According to r²SCAN, HfFe<sub>4</sub>Pd in F-43m, cubic (+6.75% shear strain between [110] and [001]) has a density of states within about 0.2 eV of the Fermi energy of 0.694 states/eV per atom, a degree of spin polarisation around E<sub>F</sub> of -62.95 %, a maximum site-projected spin moment of 2.696 Bohr magnetons, an elastic strain energy of 17.92 meV atom⁻¹ and a τ of 6.282 GPa.
At the HSE level, cubic boron nitride shows a calculated electronic band gap of 5.80 eV. In the lab, it shows a band gap of 6.1 eV (cubic, single crystal, indirect, absorption onset, reflectance and transmittance).
At the r²SCAN level, TeSe<sub>2</sub> in R-3m, rhombohedral (+1% uniaxial strain along [1-100]) shows a calculated E<sub>g</sub>^dir of 0.389 eV.
At the r2SCAN+D4 level, Na2Al2OSe3 in C2 shows an average volume per atom of 21.7 Å³/atom.
At the GGA-PBEsol level, IrPdCuGa in F-43m, cubic shows an elastic stiffness coefficient c<sub>44</sub> of 113.7 GPa, a direction-averaged ω<sub>p</sub> of 5.282 eV, a ρ<sub>0λ</sub> averaged over transport directions of 13.24 10⁻¹⁶ Ω m², a Poisson's ratio (Voigt–Reuss–Hill average) of 0.353, an aggregate compressional wave velocity V<sub>P</sub> of 4.840 km/s and an aggregate shear-wave velocity V<sub>S</sub> of 2.307 km/s.
According to r²SCAN, wurtzite cadmium(II) sulfide (+1.5% uniaxial strain along [1-100]) has an average transverse strain of -0.552 %.
At the rev-vdW-DF2 level, CsSr<sub>2</sub>F<sub>5</sub> in I4/mmm, tetragonal shows an effective mass of electrons of 0.52 mₑ.
At the HSE level, Fe<sub>3</sub>GaZn<sub>2</sub> in P6/mmm, hexagonal (remark: not the ground state) shows a density of states within about 0.4 eV of the Fermi energy of 0.409 states/eV per atom and a maximum site-projected spin moment of 2.931 Bohr magnetons.
According to r2SCAN+SOC, AlSc<sub>2</sub>Hf in P4/mmm, tetragonal has a formation enthalpy of -0.24 eV/atom.
According to GGA-PBEsol, TiRhBi in F-43m has a static dielectric constant κ of 30.7.
According to r2SCAN-L, KAg<sub>2</sub>SbSe<sub>4</sub> in I-42m, tetragonal (-0.5% biaxial strain in the (100) plane) has an average volume per atom of 29.5 Å³/atom.
According to HSE, AlIn2N3 in Imm2 has a calculated E<sub>g</sub>^dir of 1.612 eV.